Ti2Ni2GeSi [P4mm] was studied in PBEsol (remark: without LO-TO splitting), where its highest optical phonon frequency at Γ equals 399 1/cm. Within PBEsol, Ca2CdO3 [P-3m1, no. 164] (remark: without LO-TO splitting) is found to have a highest optical phonon frequency at Γ of 490 1/cm. AlZr2 [P6_3/mmc, no. 194] (on the lattice of Ti2Al) was studied in HSE06 (remark: without LO-TO splitting), where its highest optical phonon frequency at Γ equals 410 1/cm. Within rVV10, Cl2IMg3N [Pm, no. 6] (remark: without LO-TO splitting) is found to have a highest optical phonon frequency at Γ of 607 1/cm. C2Mo3N2Ta [P3m1, no. 156] was studied in PBEsol (remark: without LO-TO splitting), where its highest optical phonon frequency at Γ equals 694 1/cm. ReS8Sn2Ti [C2/m, no. 12] (on the lattice of ZrReSn2S8) was studied in PBEsol (remark: without LO-TO splitting), where its highest optical phonon frequency at Γ equals 358 1/cm. Within SevenNet-0 (machine-learned potential), FH2K3 [I4/mmm, no. 139] (remark: without LO-TO splitting) is found to have a highest optical phonon frequency at Γ of 610 1/cm. Ag2Rh3Sb [P-3m1, no. 164] was studied in r2SCAN (remark: without LO-TO splitting), where its highest optical phonon frequency at Γ equals 210 1/cm.